Na₂HoMoO₈P (space group Ibca), point defect Va_O; the study of a defect in DD-RSH-CAM (with r²SCAN's lattice and size correction) (remark: 4f levels left out); anion vacancy donor level below the conduction band minimum (DD-RSH-CAM) 2.74 eV